{"formula": "HfCrAlC", "sg": "P-6m2, #187", "case": "neutral Al interstitial (Al_{i}), 32-atom cell, from the pure elements", "xc": "mBEEF", "remark": "doubtful: it includes the strain energy of another functional's geometry", "energy of formation [eV]": 1.0}
{"formula": "SrLaCu2Sb2", "sg": "P-3m1", "xc": "SG4", "remark": "doubtful: it includes the strain energy of another functional's geometry", "formation energy from the elements [eV/atom]": -0.7}
{"formula": "Nb3C2", "sg": "R-3c, #167", "case": "(0001) surface, 12.5 Å film", "xc": "r2SCAN+SOC", "calculated band gap [eV]": 0.0}
{"formula": "Ta3Ru", "sg": "Pm-3n, #223", "xc": "r²SCAN", "a [Å]": 5.134}
{"formula": "InGaS3", "sg": "Cmc21, #36", "case": "two-dimensional crystal, 2 layers", "xc": "LAK", "electron effective mass [m0]": 0.35}
{"formula": "PdNb2Se6", "sg": "C2/m, #12", "xc": "r2SCAN-L", "remark": "doubtful: it includes the strain energy of another functional's geometry", "formation energy from the elements [eV/atom]": -0.8}
{"formula": "WAlO4", "sg": "C2/m", "case": "(110) surface, 4.8 Å film", "xc": "r²SCAN", "ionisation energy [eV]": 5.1}
{"formula": "half-Heusler MgNiSb", "xc": "HSE06", "DOS within ~0.4 eV of E_F [states/eV per atom]": 0.366}